With r²SCAN+rVV10, we obtain for monoclinic C18H13FO2 [P2_1] a F 2p PDOS per atom integrated over occupied states of 5.3 and a band center ε_2p − E_VBM of occupied F states of -6.66 eV.
Calculations on hexagonal lutetium nickel boride (LuNi4B) [P6/mmm] with r2SCAN yield a Lu 5d PDOS per atom integrated over occupied states of 2.3, a mean energy of the filled lutetium 5d states measured from the Fermi level of -3.16 eV, a Lu 4f PDOS per atom integrated over occupied states of 14, a mean energy of the filled lutetium 4f states measured from the Fermi level of -4.60 eV, a Ni 3d PDOS per atom integrated over occupied states of 8.8 and a mean energy of the filled nickel 3d states measured from the Fermi level of -2.20 eV.